DFT-r2SCAN gives SrThAl4 (space group P6/mmm) a volume of 25.8 Å³ per atom.
r²SCAN+rVV10 predicts that Tl2CuRhCl6 (space group I4/m) has a volume of 22.3 Å³ per atom.